Compound  Case  Theory  Result
INT3 species formed when water, helped by NH3, cleaves the Si-N bond of the silicon nitride cluster model Si(NH2)(OH)2-NHSiH3 in aqueous solution  3 further explicit waters, etchant at 1 mol/L, associative path; at this point: adduct  ωB97M-V/SMD//B3LYP-D4  Wiberg bond index of the Si–N bond to the leaving group 0.44; IAO partial charge of the central Si 1.82 e; IAO partial charge of the leaving nitrogen atom -0.94 e
second intermediate in the aqueous cleavage of the Si-N bond of SiH(OH)2-NHSiH3 (a cluster model of silicon nitride) by F⁻ with NH4⁺  3 further explicit waters, etchant at 1 mol/L, its parts already together, associative path; at this point: adduct  ωB97M-V/SMD//B3LYP-D4  Wiberg bond index of the Si–N bond to the leaving group 0.38; IAO partial charge of the central Si 1.65 e; IAO partial charge of the leaving nitrogen atom -0.94 e; new-bond Si–F Wiberg index 0.52
the intermediate in the aqueous cleavage of the Si-N bond of Si(CH2SiH3)(OH)2-NHSiH3 (a cluster model of SiCN) by H2F3⁻  3 further explicit waters, etchant at 1 mol/L, associative path; at this point: adduct  ωB97M-V/SMD//B3LYP-D4  Wiberg bond index of the Si–N bond to the leaving group 0.35; IAO partial charge of the central Si 1.80 e; IAO partial charge of the leaving nitrogen atom -0.95 e; new-bond Si–F Wiberg index 0.51
first transition state for cleavage of the Si-N bond in the silicon nitride cluster model Si(OH)F2-NHSiH3 by aqueous H2PO4⁻  3 further explicit waters, etchant at 1 mol/L, associative path; at this point: Si-O forms  ωB97M-V/SMD//B3LYP-D4  Wiberg bond index of the Si–N bond to the leaving group 0.80; IAO partial charge of the central Si 1.95 e; IAO partial charge of the leaving nitrogen atom -1.20 e; WBI(Si–O, forming) 0.20
intermediate 3 for the H2F3⁻-mediated scission of the Si–N bond in Si(NHSiH3)(NH2)2–NHSiH3 (model cluster for SiNₓ) in water  3 further explicit waters, etchant at 1 mol/L, associative path; at this point: adduct  ωB97M-V/SMD//B3LYP-D4  Wiberg bond index of the Si–N bond to the leaving group 0.62; IAO partial charge of the central Si 1.78 e; IAO partial charge of the leaving nitrogen atom -1.17 e
first intermediate formed when H2PO4⁻ cleaves the Si-N bond of Si(NH2)F2-NHSiH3 (a silicon nitride model cluster) in water  3 further explicit waters, etchant at 1 mol/L, associative path; at this point: adduct  ωB97M-V/SMD//B3LYP-D4  Wiberg bond index of the Si–N bond to the leaving group 0.79; IAO partial charge of the central Si 1.90 e; IAO partial charge of the leaving nitrogen atom -1.19 e; new-bond Si–O Wiberg index 0.64
second intermediate in the aqueous cleavage of the Si-N bond of Si(NHSiH3)F2-NHSiH3 (a cluster model of silicon nitride) by two HF  3 further explicit waters, etchant at 1 mol/L, its parts already together, associative path; at this point: adduct  ωB97M-V/SMD//B3LYP-D4  Wiberg bond index of the Si–N bond to the leaving group 0.54; IAO partial charge of the central Si 1.94 e; IAO partial charge of the leaving nitrogen atom -0.97 e
the first transition state in the aqueous cleavage of the Si-N bond of Si(OPO(OH)2)(OH)2-NHSiH3 (a cluster model of nitride in phosphoric acid) by two HF  3 further explicit waters, etchant at 1 mol/L, its parts already together, associative path; at this point: Si-F forms  ωB97M-V/SMD//B3LYP-D4  Wiberg bond index of the Si–N bond to the leaving group 0.80; IAO partial charge of the central Si 1.87 e; IAO partial charge of the leaving nitrogen atom -1.19 e; WBI(Si–F, forming) 0.25
second transition state for cleavage of the Si-N bond in the silicon nitride cluster model SiF3-NHSiH3 by aqueous OH⁻  2 further explicit waters, etchant at 1 mol/L, associative path; at this point: H transfer  ωB97M-V/SMD//B3LYP-D4  Wiberg bond index of the Si–N bond to the leaving group 0.50; IAO partial charge of the central Si 1.98 e; IAO partial charge of the leaving nitrogen atom -1.05 e
the third intermediate in the aqueous cleavage of the Si-N bond of Si(NHSiH3)2(NH2)-NHSiH3 (a cluster model of silicon nitride) by water (helped by NH3)  3 further explicit waters, etchant at 1 mol/L, associative path; at this point: adduct  ωB97M-V/SMD//B3LYP-D4  Wiberg bond index of the Si–N bond to the leaving group 0.42; IAO partial charge of the central Si 1.72 e; IAO partial charge of the leaving nitrogen atom -0.94 e; new-bond Si–O Wiberg index 0.79
the sixth transition state in the aqueous cleavage of the Si-N bond of Si(NH2)2(OH)-NHSiH3 (a cluster model of silicon nitride) by acid hydrolysis with H3O⁺  4 further explicit waters, etchant at 1 mol/L, associative path; at this point: Si-N breaks  ωB97M-V/SMD//B3LYP-D4  Wiberg bond index of the Si–N bond to the leaving group 0.07; IAO partial charge of the central Si 1.83 e; IAO partial charge of the leaving nitrogen atom -1.01 e
the first intermediate in the aqueous cleavage of the Si-N bond of SiF3-N(CH3)2 (a cluster model of SiCN) by H3PO4  3 further explicit waters, etchant at 1 mol/L, associative path; at this point: adduct  ωB97M-V/SMD//B3LYP-D4  Wiberg bond index of the Si–N bond to the leaving group 0.46; IAO partial charge of the central Si 2.01 e; IAO partial charge of the leaving nitrogen atom -0.49 e; new-bond Si–O Wiberg index 0.65